Calculated properties

gas-phase dissociative electron attachment e⁻ + nPrCOOH → CH3CH2CH2CO + OH⁻, parent molecule: butyric acid; ωB97M-V//ωB97X-D3(BJ) (remark: not checked against measurements); thermochemical threshold energy at 0 K 2.95 eV
the gas-phase ion-pair formation e⁻ + W(CO)4(PH3) → W(CO)4⁻ + PH3⁺ + e⁻; PBE0-D3(BJ)//ωB97X-D3(BJ) (remark: not checked against measurements); thermochemical threshold energy at 0 K 9.37 eV
electron attachment to an isolated Se(NCO)2 molecule with dissociation into neutral Se(NCO) and the NCO⁻ anion; r²SCAN-D4//ωB97X-D3(BJ) (remark: not checked against measurements); thermochemical threshold energy at 0 K -0.97 eV
the gas-phase dissociative ionization e⁻ + IrS → Ir + S⁺ + 2 e⁻; CCSD(T)//ωB97X-D3(BJ) (remark: not checked against measurements; some of this molecule's thresholds have a large triples correction; includes a large, rough spin-orbit shift); thermochemical threshold energy at 0 K 14.46 eV
gas-phase dissociative ionization e⁻ + SnF4(NMe3) → SnF3(NMe3) + F⁺ + 2 e⁻; PBE0-D3(BJ)//ωB97X-D3(BJ) (remark: not checked against measurements); thermochemical threshold energy at 0 K 22.07 eV
gas-phase dissociative ionization e⁻ + TiCl(NMe2)2 → Ti(NMe2)2 + Cl⁺ + 2 e⁻; PBE0-D3(BJ)//ωB97X-D3(BJ) (remark: not checked against measurements); thermochemical threshold energy at 0 K 18.03 eV
the gas-phase dissociative ionization e⁻ + MoCl2(NCMe)2 → MoCl2(NCMe)⁺ (rearranged) + MeCN + 2 e⁻, NCMe: acetonitrile; r²SCAN-D4//ωB97X-D3(BJ) (remark: not checked against measurements); thermochemical threshold energy at 0 K 8.08 eV
gas-phase dissociative electron attachment e⁻ + ZnEtPh → ZnPh⁻ + C2H5; ωB97M-V//ωB97X-D3(BJ) (remark: not checked against measurements); thermochemical threshold energy at 0 K 1.70 eV
dissociative ionization of gas-phase HfHF by electron impact to give HfH⁺ + F + 2e⁻; ωB97M-V//ωB97X-D3(BJ) (remark: not checked against measurements; spin-contaminated); thermochemical threshold energy at 0 K 13.53 eV
gas-phase dissociative ionization e⁻ + GaMe(dmae) → GaMe + dmae⁺ (rearranged) + 2 e⁻, dmae: 2-dimethylaminoethoxo; ωB97M-V//ωB97X-D3(BJ) (remark: not checked against measurements); thermochemical threshold energy at 0 K 7.60 eV
the gas-phase dissociative electron attachment e⁻ + TMDSO → (CH3)2SiHOSi(CH3)2 + H⁻, parent molecule: 1,1,3,3-tetramethyldisiloxane; r²SCAN-D4//ωB97X-D3(BJ) (remark: not checked against measurements); thermochemical threshold energy at 0 K 3.14 eV
gas-phase dissociative ionization e⁻ + SiCl2(NEtMe) → SiCl(NEtMe) + Cl⁺ + 2 e⁻; PBE0-D3(BJ)//ωB97X-D3(BJ) (remark: not checked against measurements); thermochemical threshold energy at 0 K 15.82 eV
the gas-phase ion-pair formation e⁻ + SiFClBrI → SiFClI⁺ + Br⁻ + e⁻; PBE0-D3(BJ)//ωB97X-D3(BJ) (remark: not checked against measurements); thermochemical threshold energy at 0 K 8.49 eV
gas-phase dissociative electron attachment e⁻ + Rh(CO)(PMe3) → Rh(CO)⁻ + PMe3; ωB97M-V//ωB97X-D3(BJ) (remark: not checked against measurements); thermochemical threshold energy at 0 K 0.85 eV
gas-phase dissociative electron attachment e⁻ + Al(NEt2) → Al + NEt2⁻; r²SCAN-D4//ωB97X-D3(BJ) (remark: not checked against measurements); thermochemical threshold energy at 0 K 2.88 eV
gas-phase dissociative ionization e⁻ + GeMe3(OH) → GeMe2(OH) + CH3⁺ + 2 e⁻; CCSD(T)//ωB97X-D3(BJ) (remark: not checked against measurements); thermochemical threshold energy at 0 K 13.27 eV
the gas-phase dissociative ionization e⁻ + AsCl2(OtBu) → AsCl(OtBu) + Cl⁺ + 2 e⁻; PBE0-D3(BJ)//ωB97X-D3(BJ) (remark: not checked against measurements); thermochemical threshold energy at 0 K 16.28 eV
process ZrClBr2(g) + e⁻ → ZrBr2(g) + Cl⁺(g) + 2e⁻; PBE0-D3(BJ)//ωB97X-D3(BJ) (remark: not checked against measurements); thermochemical threshold energy at 0 K 18.16 eV
the gas-phase dissociative ionization e⁻ + InCl2(OMe) → InCl(OMe) + Cl⁺ + 2 e⁻; PBE0-D3(BJ)//ωB97X-D3(BJ) (remark: not checked against measurements); thermochemical threshold energy at 0 K 16.59 eV
the gas-phase dissociative electron attachment e⁻ + Se(OH)(OEt) → Se(OEt) + OH⁻; r²SCAN-D4//ωB97X-D3(BJ) (remark: not checked against measurements); thermochemical threshold energy at 0 K 1.16 eV
the gas-phase dissociative electron attachment e⁻ + Nb(vinyl)F4 → NbF4⁻ + C2H3; PBE0-D3(BJ)//ωB97X-D3(BJ) (remark: not checked against measurements); thermochemical threshold energy at 0 K 1.28 eV
gas-phase EI fragmentation V(SiH3)Cl3 + e⁻ → [V(SiH3)Cl2]⁺ (rearrangement ion) + Cl + 2e⁻; CCSD(T)//ωB97X-D3(BJ) (remark: not checked against measurements; a large triples correction); thermochemical threshold energy at 0 K 11.03 eV
polar dissociation of gaseous AlCl2(NSi2H6) under electron impact (negative ion: AlCl2⁻, positive ion: rearranged NSi2H6⁺); CCSD(T)//ωB97X-D3(BJ) (remark: not checked against measurements); thermochemical threshold energy at 0 K 8.30 eV
gas-phase ion-pair formation e⁻ + V(OiPr) → V⁺ + OiPr⁻ + e⁻; r²SCAN-D4//ωB97X-D3(BJ) (remark: not checked against measurements); thermochemical threshold energy at 0 K 9.15 eV
the gas-phase ion-pair formation e⁻ + BMe(OH)2 → B(OH)2⁺ + CH3⁻ + e⁻; B2GP-PLYP-D3(BJ)//ωB97X-D3(BJ) (remark: not checked against measurements); thermochemical threshold energy at 0 K 11.19 eV
O⁻ production by DEA to gas-phase CrOF3 with CrF3 as the neutral fragment; B2GP-PLYP-D3(BJ)//ωB97X-D3(BJ) (remark: not checked against measurements; spin-contaminated); thermochemical threshold energy at 0 K 1.64 eV
the gas-phase dissociative electron attachment e⁻ + GeMe3(NCO) → GeMe2(NCO)⁻ + CH3; r²SCAN-D4//ωB97X-D3(BJ) (remark: not checked against measurements); thermochemical threshold energy at 0 K 1.17 eV
gas-phase dissociative electron attachment e⁻ + Sn(allyl) → Sn⁻ + allyl; ωB97M-V//ωB97X-D3(BJ) (remark: not checked against measurements); thermochemical threshold energy at 0 K 0.89 eV
the gas-phase dissociative ionization e⁻ + ZnCl(NSi2H6) → Zn(NSi2H6) + Cl⁺ + 2 e⁻; PBE0-D3(BJ)//ωB97X-D3(BJ) (remark: not checked against measurements); thermochemical threshold energy at 0 K 17.43 eV
the gas-phase ion-pair formation e⁻ + AsHEt → AsH⁻ + C2H5⁺ + e⁻; B2GP-PLYP-D3(BJ)//ωB97X-D3(BJ) (remark: not checked against measurements); thermochemical threshold energy at 0 K 9.46 eV
process CF3CH2CF3(g) + e⁻ → CF3CH2CF2(g) + F⁺(g) + 2e⁻, parent molecule: 1,1,1,3,3,3-hexafluoropropane; B2GP-PLYP-D3(BJ)//ωB97X-D3(BJ) (remark: this method's mean absolute error is over its lab check's limit); thermochemical threshold energy at 0 K 22.62 eV
gas-phase dissociative ionization e⁻ + ZnCl2(OMe2) → ZnCl2 + Me2O⁺ + 2 e⁻; r²SCAN-D4//ωB97X-D3(BJ) (remark: not checked against measurements); thermochemical threshold energy at 0 K 10.19 eV